Computed values

At the DFT-r2SCAN level, La₄Pt₃Au (space group Pmm2) shows an elastic tensor component C11 of 108 GPa, an elastic tensor component C12 of 65.3 GPa, an elastic tensor component C13 of 70.8 GPa, an elastic tensor component C22 of 106 GPa, an elastic tensor component C23 of 83.9 GPa and an elastic tensor component C33 of 106 GPa. At the DFT-r2SCAN level, Sc₃Rh₄Sb (space group R-3m) shows an imaginary part of the dielectric constant due to interband transitions at 0.5 eV of 49, an imaginary part of the dielectric constant due to interband transitions at 0.75 eV of 29, an imaginary part of the dielectric constant due to interband transitions at 1 eV of 35, an imaginary part of the dielectric constant due to interband transitions at 1.25 eV of 28, an imaginary part of the dielectric constant due to interband transitions at 1.5 eV of 17 and an imaginary part of the dielectric constant due to interband transitions at 2 eV of 14. At the r²SCAN+U level, Ag₂Mn(BO₃)₂ (space group R-3) shows a G-modulus of 39.2 GPa, a modulus of elasticity in tension of 107 GPa, a lateral contraction ratio ν of 0.36, a crystallographic density Dx of 5.57 g/cm3, a B of 126 GPa and a Ranganathan–Ostoja-Starzewski anisotropy index of 4.8. At the DFT-r2SCAN level, CaAg₂MgCl₆ (space group R3) shows a calculated direct gap Eg^dir of 3.48 eV. At the DFT-r2SCAN level, CaPt₄Au₈ (space group I4/mmm) shows a per-atom electron population of the occupied Pt(5d) states of 9.1, a centroid of the occupied Pt 5d PDOS (EF = 0) of -2.89 eV, a per-atom electron population of the occupied Au(5d) states of 9.7 and a centroid of the occupied Au 5d PDOS (EF = 0) of -4.09 eV. According to DFT-r2SCAN, Ti2InN (space group P63/mmc) has an imaginary part of the dielectric constant due to interband transitions at 0.5 eV of 45, an imaginary part of the dielectric constant due to interband transitions at 0.75 eV of 31, an imaginary part of the dielectric constant due to interband transitions at 1 eV of 27, an imaginary part of the dielectric constant due to interband transitions at 1.25 eV of 23, an imaginary part of the dielectric constant due to interband transitions at 1.5 eV of 25 and an imaginary part of the dielectric constant due to interband transitions at 2 eV of 21. According to DFT-r2SCAN, ScPd₂In₃ (space group Pmc2₁) (remark: metallic, and in good metals electrons carry most of the heat) has a bulk/shear modulus ratio of 3.37, a P-wave velocity VP of 4.04 km s⁻¹, a transverse sound velocity of 1.86 km s⁻¹, a Debye sound velocity vD of 2.10 km s⁻¹, a Debye temp. of 230 K and a minimum lattice thermal conductivity of 0.59 W/mK. At the r²SCAN+rVV10 level, C₉H₁₂N₂O₇S (space group P-1) shows a H–O nearest-neighbor distance of 0.99 angstrom, a H–N nearest-neighbor distance of 1.01 angstrom, a C–H nearest-neighbor distance of 1.08 angstrom, a C–O nearest-neighbor distance of 1.23 angstrom, a distance between nearest carbon atoms of 1.38 angstrom and an O–S nearest-neighbor distance of 1.46 angstrom. According to DFT-r2SCAN, Sc2InIO8 (space group Cmmm) has a per-atom electron population of the occupied Sc(3d) states of 1.1, a centroid of the occupied Sc 3d PDOS (E_VBM = 0) of -2.61 eV, a per-atom electron population of the occupied In(5s) states of 0.5, a centroid of the occupied In 5s PDOS (E_VBM = 0) of -5.05 eV, a per-atom electron population of the occupied In(5p) states of 0.7 and a centroid of the occupied In 5p PDOS (E_VBM = 0) of -3.37 eV. According to r²SCAN+U+rVV10, C₁₂H₂₄Ca₂CoN₆O₂₄ (space group P-1) has an elastic tensor component C24 of -1.7 GPa, an elastic tensor component C25 of -1.6 GPa, an elastic tensor component C26 of -3.1 GPa, an elastic tensor component C34 of -11.0 GPa, an elastic tensor component C35 of -5.1 GPa and an elastic tensor component C36 of 5.2 GPa. According to r²SCAN+U, BaMo₆O₁₀ (space group Pnma) has a me*[010] of 2.4 m_e, a conduction-band effective mass along a of 5.2 m_e and an electron m* (∥ c) of 10 m_e. According to DFT-r2SCAN, La₃Y (space group Cmmm) has an average volume per atom of 36.1 Å^3/atom. At the r²SCAN+rVV10 level, CoZr₆Br₁₅ (space group Im-3m) shows a formation energy of -1.55 eV atom⁻¹. At the DFT-r2SCAN level, Y2CoRh (space group P4/mmm) shows an imaginary part of the dielectric constant due to interband transitions at 3 eV of 13 and an imaginary part of the dielectric constant due to interband transitions at 5 eV of 8.2. At the DFT-r2SCAN level, Mg₂Pt₃Si₂ (space group R3m) shows an average volume per atom of 15.7 Å^3/atom. At the r²SCAN+rVV10 level, Cs3PuBr7 (space group Cm) shows a Pu–Br nearest-neighbor distance of 2.74 angstrom and a Cs–Br nearest-neighbor distance of 3.53 angstrom. According to DFT-r2SCAN, Sr₃Pd₂Au₂Sn₄ (space group Immm) has a Pd–Sn nearest-neighbor distance of 2.64 angstrom, an Au–Sn nearest-neighbor distance of 2.69 angstrom, a Sr–Pd nearest-neighbor distance of 3.49 angstrom and a Sr–Au nearest-neighbor distance of 3.54 angstrom. At the DFT-r2SCAN level, Ba₃AuIn (space group Fmmm) shows a calculated E_gap of 0.00 eV. At the DFT-r2SCAN level, BaWO4 (space group P21/c) shows a formation energy of -2.84 eV atom⁻¹. In the lab, BaWO4 (I41/a) shows a formation enthalpy of -402 kcal/mol (298 K). According to DFT-r2SCAN, Ir11Zn6B6 (space group Pmmm) has a formation energy of -0.31 eV atom⁻¹. According to DFT-r2SCAN, ScMoRh₆ (space group P4/mmm) has a plasma frequency of 5.34 eV, a r.m.s. Fermi speed of 5.38 ×10⁵ m/s, a ρλ of 9.85 ×10⁻¹⁶ Ω m², a smallest principal plasma frequency of 4.85 eV, a maximum plasma frequency of 5.57 eV and a ρ0λ along the best axis of 9.20 ×10⁻¹⁶ Ω m². At the r²SCAN+rVV10 level, Ag₂HfTe₃ (space group C2/m) shows an energy separation between the two highest valence bands of 0.02 eV. At the DFT-r2SCAN level, CrPd₁₅Sn₄ (space group P4/mmm) shows an average volume per atom of 15.8 Å^3/atom. At the DFT-r2SCAN level, Pd₅ZnS (space group P4/mmm) shows an absolute value of the nuclear quadrupole coupling constant of sulfur of 0.905 MHz and a max. NQR freq. (S) of 0.453 MHz.